| Formula | System | Theory | Remark | Result |
|---|---|---|---|---|
| Ti(NH3)I2* → TiI2* + NH3* on N/Ti-terminated TiN(100) | - | rev-vdW-DF2 | this method missed its lab check | activation barrier from the adsorbed reactant 0.16 eV |
| TaN(10-11) surface reaction Ta(NH)F* → TaNF* + H* (ε phase, N-terminated slab) | - | rev-vdW-DF2 | this method missed its lab check | activation barrier from the adsorbed reactant 0.70 eV |
| formation of cyclo[CH2CH2CHCHCH]* and H* from cyclo[CH2CH2CH2CHCH]* on the Si termination of tetragonal MoSi2(112) | - | RPBE//rev-vdW-DF2 | - | activation barrier from the adsorbed reactant 0.81 eV; energy of the transition state relative to the gas-phase reactant 0.40 eV |
| CH3CHCHCH* ⟶ CH3CCHCH* + H* at the Si-terminated (011) facet of PtSi (lattice constants b < a < c) | - | r2SCAN+rVV10//rev-vdW-DF2 | the same calculation in rev-vdW-DF2 missed its lab check; the barrier may be too low, as DFT didn't follow the whole path | activation barrier from the adsorbed reactant 1.39 eV |
| reaction AlH2(iPr-amd)* → AlH(iPr-amd)* + H* on Co(0001) | iPr-amd: N,N'-diisopropylacetamidinate | rev-vdW-DF2 | this method missed its lab check; the top lies below the separated reactants or products | activation barrier from the adsorbed reactant 0.02 eV; energy of the transition state relative to the gas-phase reactant -2.12 eV |
| elementary step SiH3I* + * → SiH2I* + H* on NbSi2(10-12) with Si termination | - | optB88-vdW//rev-vdW-DF2 | the same calculation in rev-vdW-DF2 missed its lab check; it probably has a faster way to split; the saddle is mainly another motion than the bond's breaking | activation barrier from the adsorbed reactant 0.13 eV; energy of the transition state relative to the gas-phase reactant -0.40 eV |
| the reaction C2* → 2 C* on Al-terminated θ-CuAl2(001) | - | optB88-vdW//rev-vdW-DF2 | the same calculation in rev-vdW-DF2 missed its lab check; the saddle has no imaginary mode on a rigid slab | activation barrier from the adsorbed reactant 1.96 eV |
| surface reaction CH3CH(CH3)NCHCNC(CH2)CH3* → CH3CH(CH2)NCHCNC(CH2)CH3* + H* on the Ni-terminated δ-Ni2Si(100) surface (axes b < a < c) | - | RPBE//rev-vdW-DF2 | - | activation barrier from the adsorbed reactant 1.42 eV |
| surface step CH3NH2(ads) → CH2NH2(ads) + H(ads) on CsCl-structured RuSi(110) with mixed Ru/Si termination | - | rev-vdW-DF2 | this method missed its lab check | activation barrier from the adsorbed reactant 1.22 eV; energy of the transition state relative to the gas-phase reactant 0.05 eV |
| carbon-depositing step CH3C(C)(CH3)NH2* → CH3C(CH3)NH2* + C* on the (111) face of rhodium | - | rev-vdW-DF2 | this method missed its lab check; the barrier may be too low, as DFT didn't follow the whole path | activation barrier from the adsorbed reactant 1.11 eV |
| the reaction Mo(N(CH3)2)2* → Mo(CH3NCH2)(N(CH3)2)* + H* on Si-terminated Mo3Si(110) | - | optB88-vdW//rev-vdW-DF2 | the same calculation in rev-vdW-DF2 missed its lab check; the barrier may be too low, as DFT didn't follow the whole path | activation barrier from the adsorbed reactant 1.05 eV |
| the reaction cyclo[CH(O)CHCHCHCH]* → (Cp)* + O* on W(110) | - | optB88-vdW//rev-vdW-DF2 | the same calculation in rev-vdW-DF2 missed its lab check | activation barrier from the adsorbed reactant 0.22 eV |
| splitting of chemisorbed SiH4 into adsorbed SiH3 and a hydrogen adatom on Si-terminated WSi2(112) with the tetragonal structure | - | RPBE//rev-vdW-DF2 | the reactant is unbound in this method, so this means little | activation barrier from the adsorbed reactant 0.59 eV |
| CC(O)CC(C)O* fragmentation step giving CC(C)O* + CCO* on an Mo(321) slab | - | r2SCAN+rVV10//rev-vdW-DF2 | the same calculation in rev-vdW-DF2 missed its lab check | activation barrier from the adsorbed reactant 1.20 eV |
| the reaction CH3CN* → CH2CN* + H* on Ni(111) | - | optB88-vdW//rev-vdW-DF2 | the same calculation in rev-vdW-DF2 missed its lab check | activation barrier from the adsorbed reactant 1.03 eV; energy of the transition state relative to the gas-phase reactant -0.43 eV |
| the reaction CH2C* → CH2* + C* on Al-terminated Al3Ta(110) | - | optB88-vdW//rev-vdW-DF2 | the same calculation in rev-vdW-DF2 missed its lab check | activation barrier from the adsorbed reactant 1.81 eV |